First-principles data

Calculations on orthorhombic ordered CdS0.5Se0.5 in #24 with GGA-PBEsol yield a hole eff. mass (directional harmonic avg.) of 0.199 m_0.
Calculations on AgGaTe2 in I-42d with DFT-LDA (remark: without LO-TO splitting) yield a highest-frequency Γ mode without LO–TO splitting of 212 cm⁻¹.
Calculations on monoclinic Na4AuCuP2 in #12 with PBE+D3(BJ) (remark: doubtful) yield an electron band mass of 0.20 m_0.
Calculations on Mg2GaAl3O8 in Cm with PBE+D3(BJ) yield a hole eff. mass (directional harmonic avg.) of 1.190 m_0.